Computed values

At the ωB97M-V//ωB97X-D3(BJ) level, gaseous HfCl4(thf) (name: tetrachloro(tetrahydrofuran)hafnium) shows an E(cation//cation) − E(cation//neutral) of -1.16 eV and a ΔE for anion relaxation from the neutral equilibrium structure of -0.43 eV.

According to ωB97M-V//ωB97X-D3(BJ), gaseous Y(EtCp)3 (name: tris(ethylcyclopentadienyl)yttrium) has an E(cation//cation) − E(cation//neutral) of -0.21 eV.

At the ωB97M-V//ωB97X-D3(BJ) level, gaseous TaHCl4 (name: tetrachlorohydridotantalum) shows an E(cation//cation) − E(cation//neutral) of -1.03 eV and a ΔE for anion relaxation from the neutral equilibrium structure of -0.38 eV.

According to ωB97M-V//ωB97X-D3(BJ), gaseous Mo(iPrCp)2 (name: bis(isopropylcyclopentadienyl)molybdenum) has an E(cation//cation) − E(cation//neutral) of -0.16 eV and a ΔE for anion relaxation from the neutral equilibrium structure of -0.03 eV.

At the ωB97M-V//ωB97X-D3(BJ) level, gaseous RuO2Br (name: bromodioxoruthenium) (remark: a ground state's spin is unsure) shows an E(cation//cation) − E(cation//neutral) of -0.01 eV.

At the ωB97M-V//ωB97X-D3(BJ) level, gaseous SiMe2Br (name: bromodimethylsilicon) shows an E(cation//cation) − E(cation//neutral) of -1.10 eV and a ΔE for anion relaxation from the neutral equilibrium structure of -0.77 eV.

According to ωB97M-V//ωB97X-D3(BJ), gaseous Zr(MeCp)2Me(OMe) (name: methoxo(methyl)bis(methylcyclopentadienyl)zirconium) has an E(cation//cation) − E(cation//neutral) of -0.47 eV.

At the ωB97M-V//ωB97X-D3(BJ) level, gaseous SOCl (name: chlorooxosulfur) shows an E(cation//cation) − E(cation//neutral) of -0.25 eV.

According to ωB97M-V//ωB97X-D3(BJ), gaseous Hf(NEtMe)2 (name: bis(ethylmethylamido)hafnium) has a change in cation energy upon geometry optimization from the neutral structure (cation rearranges) of -0.76 eV.

At the ωB97M-V//ωB97X-D3(BJ) level, gaseous ZrCl4(OH2) (name: aquatetrachlorozirconium) shows an E(cation//cation) − E(cation//neutral) of -1.13 eV and a ΔE for anion relaxation from the neutral equilibrium structure of -0.58 eV.

According to ωB97M-V//ωB97X-D3(BJ), gaseous i-C3F7OCH3 (name: heptafluoroisopropyl methyl ether) has an E(cation//cation) − E(cation//neutral) of -0.82 eV.

At the ωB97M-V//ωB97X-D3(BJ) level, gaseous AlCl2(NMe3) (name: dichloro(trimethylamine)aluminium) shows an E(cation//cation) − E(cation//neutral) of -1.20 eV and a ΔE for anion relaxation from the neutral equilibrium structure of -0.77 eV.